Calculated properties

low-density a-InGaZnO4 model with ρ = 5.53 g·cm⁻³, Zn atom (bonded to 4 O; 4.00 Å from the defect) at an O vacancy (charge 0; the missing O was bonded to 2 In and 1 Ga; nearest metals Ga at 1.2 Å, In at 1.8 Å, In at 2.6 Å, Ga at 3.3 Å and Zn at 3.6 Å) by LAK on r²SCAN geometries (remark: such values missed their lab check; a learned potential made the glass) -> quadrupole coupling C_Q of ⁶⁷Zn 36.2 MHz